Simulation summary

According to PBEsol+DMFT at 600 K with a fixed double counting, paramagnetic, inverse Heusler Fe2CoGa (double counting: fixed, kelvin: 600) has a paramagnetic DMFT band gap of 0.0 eV, a largest long-lived local moment of the paramagnet along a single axis from dynamical mean-field theory of 2.4 Bohr magnetons and a largest instantaneous local magnetic moment along one axis from DMFT of 2.69 Bohr magnetons. According to GGA-PBE, Tm2OsIr3B4 (C2) has an enthalpy of formation of -0.7 eV atom⁻¹. According to r2SCAN+rVV10, CoMnSe2 (Cm) has a total magnetic moment per atom of 0.0 Bohr magnetons per atom. At the r²SCAN level, tetragonal Na2FeGeS4 (I-4) shows an enthalpy of formation of -0.9 eV atom⁻¹. At the r2SCAN+rVV10 level, cubic Cs2NiHgH6 (Fm-3m) shows a G of 12 GPa and a Young's modulus E of 29 GPa. According to r2SCAN+U, cubic Ni6SiO8 (Fm-3m) has an enthalpy of formation of -1.6 eV atom⁻¹. At the r2SCAN+U+rVV10 level, cubic TlCoCl3 (Pm-3m) shows a mean atomic volume of 23 A^3/atom. According to r2SCAN+rVV10, orthorhombic RbNi(SeH)Se (Cmce) has a mean atomic volume of 22 A^3/atom.